| crystal | symmetry | system | functional | remark | κ_lat(200 K) [W m⁻¹ K⁻¹] | κ_lat(400 K) [W m⁻¹ K⁻¹] | κ_lat(600 K) [W m⁻¹ K⁻¹] |
|---|---|---|---|---|---|---|---|
| zinc-blende Ge0.5Si0.5 | F-43m | Ru_Ge defect, ordered model, charge q = 0, n_def = 1×10²⁰ cm⁻³ | r2SCAN + T-matrix and Boltzmann transport | this method missed its lab check; the real, disordered material conducts heat much less well | 122 | 66.3 | 46.4 |